Calculated properties

Formula; Space group; Case; Functional; Remark; Result
gamma-molybdenum monocarbide; P-6m2, No. 187; under biaxial strain of +2% in the (0001) plane, other dimensions fixed; r2SCAN+rVV10; -; "density of states within about 0.2 eV of the Fermi level 0.209 states/eV per atom; mean Fermi velocity 5.625 10⁵ m/s; energy relative to the unstrained cell 21.15 meV/atom; mean in-plane stress, positive in tension 15.74 GPa"
stannite-type Cu2HgSnTe4; -; -; SOGGA; -; volume 29.1 Å³/atom
In3Ga2P4Sb; R3m, No. 160; under biaxial strain of +1.6% in the (0001) plane, other dimensions fixed; PBEsol; -; lowest optical phonon at the zone centre (negative if imaginary) 29.45 cm⁻¹
TiNi2; Cmcm, No. 63; uniaxial [010] strain of -1%; MEAM (force field); "doubtful: it relaxed to a cell whose proportions differ from the given one's by over 8%; without LO-TO splitting"; top optical phonon 301 cm-1
TiMnRhGe; F-43m, No. 216; -0.8% biaxial strain parallel to (001); r2SCAN; without LO-TO splitting; top optical phonon 275 cm-1
Ni7Ge; Fm-3m, No. 225; under biaxial strain of +3.6% in the (001) plane, other dimensions fixed; PBEsol; -; calculated band gap 0.00 eV
Mg2Au4Se3S5; P1, No. 1; -; HSE06; -; energy of formation -0.41 eV/atom
CuInPbTe3Se; P1, No. 1; using the CuInSnTe3Se cell parameters; SCAN+rVV10; -; density of states within about 0.2 eV of the Fermi level 0.186 states/eV per atom
TaMnCoAl; F-43m; at 3 GPa; PBEsol; without LO-TO splitting; top optical phonon 345 cm-1
Ca2Cu3Sn; R-3m, No. 166; using the Ca2Pt3Sn cell parameters; PBEsol; -; "resistivity from phonons at 300 K (in the basal plane) 26.44 μΩ cm; resistivity from phonons at 300 K (along c) 17.46 μΩ cm; electron-phonon coupling constant λ 0.404; electrons' mean free path at 300 K 7.273 nm"
LaLiZn2Al; Imm2, No. 44; -; OFR2; -; calculated band gap 0.00 eV
TiNbV2N4; P3m1, No. 156; -; PBEsol; -; "lowest optical phonon at the zone centre (negative if imaginary) 131.2 cm⁻¹; resistivity from phonons at 300 K (in the basal plane) 70.45 μΩ cm; resistivity from phonons at 300 K (along c) 15.08 μΩ cm; electron-phonon coupling constant λ 0.640; electrons' mean free path at 300 K 4.114 nm"
ZrPt2Zn; P4/mmm; -; PBEsol; -; lowest optical phonon at the zone centre (negative if imaginary) 65.96 cm⁻¹
Ba3SeTe2; Immm, No. 71; -; r2SCAN; -; "lattice constant a 4.883 Å; lattice constant b 6.946 Å; lattice constant c 14.71 Å; density 4.969 g/cm³; mean distance to the nearest neighbour 3.418 Å; mean distance from Ba to its 6 nearest neighbours 3.465 Å"
WB4 (tungsten tetraboride); P6_3/mmc, No. 194; -; PET-OMAD-S (machine-learned potential); without LO-TO splitting; top optical phonon 926 cm-1
Fe5Al2; R-3m; -; r2SCAN; -; energy of formation -0.19 eV/atom